Simulation summary

Within GW (G₀W₀@r2SCAN), Al4C2SSe (I-4, no. 82) is found to have a theoretical direct gap E_g,dir of 2.466 eV.

Within TM, CdSn3S4 (P4/mmm, no. 123) (on the lattice of CdSn3Se4) is found to have a theoretical band gap of 0.0 eV.